Computed values

[r²SCAN] AlNb₂Ti (P4₂/mmc): net magnetic moment = 0.0 μB/atom
[r²SCAN] InSc₂N₂ (Pmmn): net magnetic moment = 0.0 μB/atom
[HSE06+D3] C₂N₂S (Pbca): net magnetic moment = 0.0 μB/atom
[r2SCAN+rVV10] SnF₄ (tin(IV) fluoride) (I4/mmm): net magnetic moment = 0.0 μB/atom